half-Heusler MnRhSb, (110) face, film thickness 10.6 Å / r2SCAN meta-GGA / vacuum work function 4.41 eV
Co4 Ge6 Zr1 (I-42m), (001) face, film thickness 4.3 Å / DFT-LDA / vacuum work function 4.98 eV